First-principles data

AlCNZr3 (No. 164) | GGA-PBEsol | bulk modulus 161 GPa
K2Li2ThS4 (C2/m) | SevenNet-l3i5 (machine-learned potential) | bulk modulus 29 GPa
Mn3RuSn8 (P422) | GGA-PBEsol | bulk modulus 98 GPa
AlO6ScY2 (No. 148) | GGA-PBEsol | bulk modulus 155 GPa
BGa4Sb5 (No. 44) | PET-OMAD-S (machine-learned potential) | bulk modulus 55 GPa
GaNaSTe (No. 9) | GGA-PBEsol | bulk modulus 28 GPa
CuPdSr2 (No. 160) | MACE-MPA-0 (machine-learned potential) | bulk modulus 20 GPa
Ag2I4Sr (No. 12) | PET-OMat-S+D3(BJ) (machine-learned potential) | bulk modulus 17 GPa